HSE predicts that O on Te's site beside O on Te's site in the same plane in free-standing monolayer 2H-MoTe2 (remark: not checked against measurements) has an Eb for neutral defects (positive means attraction) of -0.15 eV.